First-principles data

Q: What does HSE06 give for the aluminum–arsenic complex (AlSi–AsSi) in alpha-quartz SiO$_2$ (charge +1, spin 1/2, about C1 symmetry, nucleus: O with 1 Si at 1.61 Å and 1 Al at 1.70 Å, 2.72 Å from the atom with the most spin) (remark: HSE06, which gave the structure, may spread the hole too far)?
A: The ¹⁷O Fermi contact term is -14.0 MHz, the ¹⁷O axial hyperfine parameter b with A∥ = a + 2b is -18.4 MHz, the ¹⁷O quadrupolar coupling constant C$_Q$ is -3.22 MHz, the quadrupolar asymmetry parameter η$_Q$ is 0.67, the spin density integrated over the atom's Voronoi cell is 0.109 electrons and the s-orbital spin population in the atom's PAW sphere is 0.003 electrons.

Task: estimate the LAK on r²SCAN geometries result for a Ga atom (bonded to 4 O; 3.72 Å from the defect) at interstitial H (charge -1; as H on metal; nearest metals Zn at 1.8 Å, In at 1.9 Å, Ga at 2.6 Å, Zn at 2.7 Å and Ga at 3.4 Å) in amorphous InGaZnO$_4$ with a low mass density of 5.53 g cm⁻³ (remark: such values missed their lab check; a learned potential made the glass; usually not the lowest form at this charge).
Answer: ⁷¹Ga quadrupole coupling C_Q (eQV_zz/h) 14.7 MHz

Q: What does PBEsol with a finer k-mesh on r²SCAN+rVV10 geometries give for a (001)-oriented ferroelectric PbTiO$_3$ film (P4mm) sandwiched between short-circuited ruthenium-terminated RuAl(001) electrodes (monodomain ferroelectric of 17 cation planes with PbO terminations, CsCl-type RuAl epitaxially strained to it, atomically sharp interfaces) (remark: the same calculation in HSE06 missed its lab check; the electrode is strained by up to 8.0%)?
A: The Schottky barrier for electrons Φ$_{Bn}$ (P away from the contact) is 0.31 eV, the electron SBH at the interface on the head side of the polarization vector is 0.46 eV, the hole Schottky barrier height with polarization pointing away from the interface is 1.40 eV and the hole barrier Φ$_h$ at the interface with positive bound polarization charge is 1.25 eV.

Task: estimate the HSE06-D3(BJ)//r²SCAN+rVV10 result for the reaction Zn(dmae)* + Hdmae(g) → Zn(dmae)2* + H* (on O) (dmae = 2-dimethylaminoethoxide) at a top Zn atom (originally bonded to 3 O) on bare wurtzite ZnO(10-10) (1.34 nm² cell) (remark: not checked against measurements; crowded by its periodic images).
Answer: energy of reaction for ligand uptake -2.43 eV